Computed values

Cu2CdI4 (#42); GFN1-xTB (tight binding); volume: 33.4 Å³/atom
Pd5Au(010) surface (#12), 16.6 Å thick; EAM (force field); E_surf: 1.67 J/m2
HoOH (#216); PBEsol+U; max. atomic spin moment ms: 3.936 Bohr magnetons
CaV2O5 (#59); DFT (r2SCAN); theoretical widest DOS gap near the Fermi level EF: 2.024 eV; theoretical energy separation between the highest filled and lowest empty states: 1.169 eV